Formula  System  Theory  Minimum Cu-Cu interatomic distance in the cluster [angstrom]  Minimum distance to surface F atoms [angstrom]  net Bader charge of the cluster [e]  net Hirshfeld spin moment of the cluster [Bohr magnetons]  Metal–support adhesion energy of the whole cluster, with the free cluster held in its adsorbed shape (positive if bound) [eV]
a 6-atom Cu cluster on α-cristobalite SiO2(101) with 4.9 F per nm²  lowest flat-lying form  r2SCAN+rVV10  2.31  2.38  0.16  0.0  0.77